Formula	Symmetry	System	Functional	Remark	net spin moment [μB/atom]	experiment
Li2V3BiO8	C2/c	-	r²SCAN	-	0.00	-
Se2V	-	two-dimensional structure, under an in-plane biaxial strain of +1%	HSE	-	0.33	-
Mn4NiO5	Amm2	-	PBE+U	-	0.30	-
CoFe	Pm-3m	-	r²SCAN	-	2.39	saturation moment per atom = 2.5 μB (ordered CsCl type, 298 K, atomically ordered, approximate value)
HfO6RuSr2	P4/mmm	-	r²SCAN	-	0.20	-
Ba2CuS3	P-6	-	PBEsol+D3(BJ)	-	0.12	-
O2V	P42/mnm	in the unit cell of TaO2	r²SCAN	-	0.33	-
CuGdSn	P63mc	uniaxial strain ε = +1% along [1-100]	GGA-PBE	-	2.35	-
Fe2MnNi5Pt4	P4mm	-	r²SCAN	-	1.29	-
Cl6GaLiNi	P-31c	-	r²SCAN	not the ground state	0.22	-
ReSe2Te2W	P3m1	-	GGA-PBEsol	-	0.10	-
rocksalt CrN	Fm-3m	-	GGA-PBEsol	not the ground state	0.90	-
BiTiO3	P4mm	-	rev-vdW-DF2	-	0.11	-
FeMnO6Sr2	P4/mmm	+0.8% isotropic strain within the (100) plane	GGA-PBEsol	-	0.67	-
O6SbSr2V	P4/mmm	-	GGA-PBE	-	0.20	-
O4TiV	I-4m2	Imm2 starting structure	GGA-PBEsol	-	0.16	-
CuCo	P-6m2	-	WC	-	0.83	-
CoNi3O4	Cmmm	+3% axial strain along [001] at fixed cross-section	AM05	-	0.92	-
FeRhSc	Imma	+1.5% isotropic strain within the (001) plane	GGA-PBE	-	0.72	-
MoReSe3Te	P3m1	at 6 GPa	rev-vdW-DF2	-	0.05	-
CoNi2Ru	Cc	-	GGA-PBE	-	0.75	-
CdCrO3	Pnma	-	PBE+U	-	0.40	-
Cr2N5Nb3	C2/m	+3.6% (100) biaxial strain, out-of-plane dimension fixed	GGA-PBE	-	0.54	-
Cu3MnO3	P42/mnm	-	r²SCAN	-	0.57	-